Calculated properties

## bare Ru(0001) slab, W atom (in Cl3W; bonded to 3 Cl, and to 3 Ru of the surface) of reacted WCl5 (split into Cl3W (on Ru) and 2 × Cl (on Ru)), surface concentration Γ = 0.99 nm⁻²
PBEsol ΔSCF on r2SCAN+rVV10 geometries results
remark: not checked against measurements; other products may be lower; less sure for a transition metal in a compound
W 4f7/2 chemical shift from tungsten bonded to 6 F in the free WF₆ molecule, vacuum-referenced by adding the adsorbate-free surface's work function: -8.01 eV

## Ir4 cluster adsorbed on clean GaN(10-10), no chemical reaction with the support
rev-vdW-DF2 results
remark: the same calculation in r2SCAN+rVV10 missed its lab check; a larger cell may hold a lower, longer shape; the flat form isn't level
energy of the heaped or upright form less the flat-lying form: 0.42 eV

## reaction Pt(CH3)3(Cp)* + H* → Pt(CH3)3* + CpH* on Si-terminated PtSi(011) (axes b < a < c)
rev-vdW-DF2 results
remark: this method missed its lab check; the path may rise further; a much lower path may exist; only an estimate, as no saddle converged
Ea relative to separately adsorbed reactants: 1.17 eV

## C-type yttrium sesquioxide, nitrogen incorporated on the oxygen sublattice (N(O)), charge +3, spin 1, about C1 symmetry, nucleus: O with 4 Y at 2.28 to 2.31 Å, 2.88 Å from the atom with the most spin
r2SCAN on HSE06 geometries results
remark: this charge is never the stable one
¹⁷O CQ: 1.15 MHz
atomic spin population (Voronoi partitioning): 0.038 electrons

## NiAl (nickel monoaluminide) (Pm-3m), titanium diffusion via vacancies, occupying the Ni lattice site, associated with a missing Ni atom
optB86b-vdW on r2SCAN geometries results
remark: not checked against measurements
vacancy–solute binding energy, positive for attraction: 0.17 eV

## hydroxylated w-ZnO(0001) with a bridging OH coverage of 5.6 nm⁻², surface Zn atom (bonded to 3 O, and to N of the adsorbate; 1.1 Å below the adsorbate-free surface's top heavy atom) beside the adsorbed product of the step OH* + aniline → NHPh* + H2O, surface concentration Γ = 0.92 nm⁻²
PBEsol ΔSCF on r2SCAN+rVV10 geometries results
remark: the slab has an unscreened polarization field; the slab's own field lowers the top's lines by roughly 0.2 eV against the substrate's; its calibration, in a metal, may not carry over; the product may have lower forms
Zn 2p3/2 XPS binding energy referred to the vacuum level of the surface before adsorption and calibrated to a single measured peak: 1024.23 eV

## reaction AlH(N(CH3)2)2* → AlH(N(CH3)2)* + N(CH3)2* on Al-terminated RuAl(100)
rev-vdW-DF2 results
Al-N bond length in the transition state (breaking bond): 3.10 Å
magnitude of the imaginary vibrational wavenumber at the saddle point, slab kept rigid: 150 1/cm
q_ads(TS), net Bader charge: -0.52 e
ZPE difference between transition state and initial state: -0.08 eV

## the aqueous cleavage of the Si-O bond of SiH3-OSiH3 (a cluster model of hydrogen silsesquioxane) by acid hydrolysis with H3O⁺, 3 further explicit waters, etchant at 1 mol/L, associative path
r2SCAN-D4/SMD//B3LYP-D4 results
remark: this method missed its lab check; probably too high, as the hydronium must stay beside the bond
G(reactant complex) − G(separated reactants) at 25 °C: 36.2 kJ mol⁻¹
free-energy difference at 25 °C (first intermediate, an adduct, minus separated reactants): 71.6 kJ mol⁻¹
Gibbs energy ΔG of transition state 2 (transfer of hydrogen) relative to the infinitely separated reactants at 25 °C: 69.0 kJ mol⁻¹
G(INT2, adduct) − G(separated reactants) at 25 °C: 70.0 kJ mol⁻¹
free energy of the third transition state (Si-O bond breaking with hydrogen transfer) with respect to the isolated reactants at 25 °C: 69.1 kJ mol⁻¹
Gibbs free energy of the product complex relative to the separated reactants at 25 °C: 44.4 kJ mol⁻¹